In at the Σ7 (21-30)[0001] symmetric tilt grain boundary in hcp Ru, one solute atom per 0.61 nm²
functional: RPBE
remark: the same calculation in r2SCAN missed its lab check
segregation energy from a substitutional site in bulk Ru (negative if bound) (most stable site): -1.75 eV